Calculated properties

| Compound | Space group | Functional | Result |
|---|---|---|---|
| Ba2Ag2S3O | No. 69 | DFT (PBEsol) | D(E) averaged from about 0.4 eV below to about 0.4 eV above E_F 0.358 states/eV per atom; shear modulus (VRH average) 28.27 GPa; isotropic Young's modulus in the Voigt–Reuss–Hill (VRH) scheme 73.29 GPa; maximum phonon frequency at Γ (simulation cell) 390.2 cm⁻¹; Poisson's ratio (Voigt–Reuss–Hill average) 0.296; longitudinal sound velocity v_l (polycrystalline) 4.250 km/s |
| HfTaSe4 | No. 12 | HSE06+D3(BJ) | D(E) averaged from about 0.4 eV below to about 0.4 eV above E_F 0.267 states/eV per atom |